Calculated properties

ZnIrF<sub>6</sub> (space group No. 148) | r2SCAN+rVV10 | maximum spin magnetic moment on a single atom 0.600 Bohr magnetons
GaAl3As3Bi (space group R3m) | r2SCAN-L | ΔE<sub>f</sub> -0.36 eV/atom
Mg<sub>3</sub>Hg<sub>2</sub>Te<sub>5</sub> (space group No. 160), at 1 GPa | HSE06 | (V − V<sub>0</sub>)/V<sub>0</sub> -2.441 %
Cu<sub>3</sub>Ti (space group No. 225) | r2SCAN-L | ΔE<sub>f</sub> -0.05 eV/atom
CrC (chromium monocarbide) (space group No. 225) | optB88-vdW | V/N 8.7 Å^3/atom
Pb2HgSTe2 (space group P-3m1) | PET-OMat-S (machine-learned potential) | lowest optical phonon frequency at Γ (imaginary shown as negative) 23.87 cm⁻¹
Cu4AlGaS6 (space group Cm), +2.4% biaxial strain in the (001) plane | r2SCAN (remark: without LO-TO splitting) | ω<sub>max</sub>(Γ) 425 cm⁻¹
CaHfAu<sub>2</sub> (space group No. 123) | PBEsol (remark: without LO-TO splitting) | ω<sub>max</sub>(Γ) 195 cm⁻¹
VCu<sub>3</sub> (space group No. 221) | r2SCAN+SOC | DOS within ~0.2 eV of E<sub>F</sub> 0.519 states/eV per atom | maximum spin magnetic moment on a single atom 2.349 Bohr magnetons | largest magnitude of the atomic orbital moment μ<sub>L</sub> 0.012 Bohr magnetons
Mn<sub>3</sub>ZnC (space group No. 221) | mBEEF | DOS within ~0.4 eV of E<sub>F</sub> 0.392 states/eV per atom | spin polarisation of the electronic states near the Fermi level -15.28 % | maximum spin magnetic moment on a single atom 3.469 Bohr magnetons; vs experimental value: ordered moment = 1.6 μB (cubic, for Mn, ferromagnetic cubic phase, between 233 K and 380 K)
CaMg<sub>5</sub>P<sub>4</sub> (space group No. 164), +2.4% biaxial strain in the (0001) plane, other dimensions held | r2SCAN | energy relative to the unstrained structure 12.05 meV per atom | mean biaxial stress (tension positive) 3.724 GPa
MgCdHgTe<sub>3</sub> (space group No. 8) | r2SCAN | unit-cell parameter a 15.30 Å | length of lattice vector b 4.632 Å | lattice parameter c 6.514 Å | calculated density 5.724 g cm⁻³ | mean NN distance 2.812 Å | cell angle beta (conventional cell) 115.2 degrees
Zn5S2Se2Te (space group R3m) | HSE06 | V/N 23.0 Å^3/atom
SrCaCu2As2 (space group P-3m1) | r2SCAN | bulk modulus K 67 GPa
Cd4Se2STe (space group Pm) | PET-OMat-S (machine-learned potential) (remark: without LO-TO splitting) | ω<sub>max</sub>(Γ) 239 cm⁻¹
SrCa<sub>5</sub>Se<sub>6</sub> (space group No. 12) | PBEsol | static dielectric constant 12.1
Ge3S2Se2Te2 (space group P3m1) | rVV10 | ΔE<sub>f</sub> -0.09 eV/atom
Sn<sub>5</sub>Si<sub>2</sub>C (space group No. 156), at 8 GPa | r2SCAN+SOC | V/N 23.5 Å^3/atom
Cd3SnSeTe3 (space group R3m), on the lattice of Cd3ZnSeTe3 | PBEsol (remark: without LO-TO splitting) | ω<sub>max</sub>(Γ) 188 cm⁻¹
BiCuO<sub>2</sub> (space group No. 194) | AM05 | V/N 17.1 Å^3/atom
Zr<sub>3</sub>Ti<sub>3</sub>Ge<sub>2</sub>Sb (space group No. 189) | PBEsol | c<sub>33</sub> 181.9 GPa | c<sub>44</sub> 88.69 GPa | ν<sub>H</sub> 0.274 | polycrystalline P-wave velocity 5.835 km/s | aggregate shear-wave velocity V<sub>S</sub> 3.254 km/s | Θ<sub>D</sub> (elastic) 408.3 K
Hf<sub>2</sub>Sn<sub>2</sub>Te<sub>5</sub>S<sub>3</sub> (space group No. 1) | r2SCAN+D3(BJ) | calculated density 6.111 g cm⁻³ | mean NN distance 2.617 Å | unit-cell parameter a 6.750 Å | length of lattice vector b 7.525 Å | lattice parameter c 7.935 Å | mean nearest-neighbour (NN) distance of sulfur for a coordination number of 3 2.603 Å
NbTi<sub>3</sub>Si<sub>2</sub>Ge<sub>2</sub> (space group No. 6) | SevenNet-0 (machine-learned potential) | V/N 15.6 Å^3/atom
1T-hafnium diselenide, +2.4% shear strain between [1-100] and [11-20] | HSE06+D3(BJ) | theoretical energy band gap 1.04 eV; vs experimental value: unstrained HfSe2 (P-3m1): band gap = 1.1 eV